DFT results

Sc2S2O6ClF in #6
functional: r2SCAN
mean bond length between the S site and its 3 nearest neighbours: 1.544 Å

ZrTaSi in #129
functional: PBEsol
near-Fermi-level density of states (DOS, window half-width ≈ 0.4 eV): 0.418 states/eV per atom

Na2TeO4 in I4/mmm
functional: HSE06
remark: doubtful: two programs disagree under PBEsol
calculated Eg (direct): 3.873 eV

ordered MoSi0.5Ge0.5 in #38
functional: LAK
E_form: -0.1 eV per atom

In7P2As4Sb in R3m
functional: vdW-DF-cx
calculated bandgap energy: 0.0 eV

Ba2LuAsO6 in #225
functional: r2SCAN
remark: doubtful
mh* (harmonic average over directions): 1.720 m_e

Ca3AlN in #221, keeping the Ca3GaN lattice
functional: r2SCAN
electrical resistivity at 300 K: 27 uOhm cm

VIrGe in F-43m, on the lattice of VCoGe
functional: r2SCAN
average nearest-neighbour interatomic distance: 2.368 Å
mean bond length between the Ir site and its 8 nearest neighbours: 2.368 Å

layered LiMoO2 in #166
functional: HSE06
near-Fermi-level density of states (DOS, window half-width ≈ 0.4 eV): 0.188 states/eV per atom

LiCaTeI in R3m
functional: LDA
lowest zone-centre optic mode frequency (negative when imaginary): 18.12 cm⁻¹

BaSeSO6 in #146, (0001)-plane biaxial strain: +1.6%
functional: HSE12s
calculated bandgap energy: 5.8 eV

Zr4AuCu in #65
functional: HSE06
mean atomic volume: 20 Å³/atom